Computed values

[a thermal average over PBEsol's bands (fitted to HSE06's, with spin-orbit coupling)] Cu2MgSiTe3S (Cm), carriers: electrons: HSE06 conductivity effective mass of electrons = 0.335 m0